Simulation summary

Formula & Space group & Theory & Remark & Formation energy from the elements [eV atom⁻¹] \\
\hline
BaZrN2 & P4/nmm & DFT (r2SCAN) & - & -1.59 \\
LaScSi & P4/nmm & rev-vdW-DF2 & doubtful: it includes the strain energy of another functional's geometry & -0.62 \\
BaSr$_2$O$_3$ & Immm & DFT (PBEsol) & - & -2.56 \\
GeSi5C2 & P3m1 & DFT (LDA) & - & 0.37 \\
Au$_2$CuZn & P4/mmm & MACE-MPA-0 (machine-learned potential) & doubtful: it relaxed to a cell whose proportions differ from the given one's by over 8% & -0.14 \\
PbCd$_5$Te$_2$S$_4$ & P1 & PET-OMAD-S (machine-learned potential) & - & -0.48 \\
CuAgIn$_4$ & P4/mmm & DFT (PBEsol) & - & -0.03 \\
K$_2$H$_6$SiO$_6$ & R$\bar{3}$ & MACE-MPA-0 (machine-learned potential) & - & -1.67 \\